Computed values

Q: What does r²SCAN+rVV10 give for BaSrZrTiO6 (I-4) (remark: doubtful: it includes the strain energy of another functional's geometry)?
A: The energy of mixing from BaSrZr2O6 and BaSrTi2O6 in the I-42m structure is 3.827 meV/atom.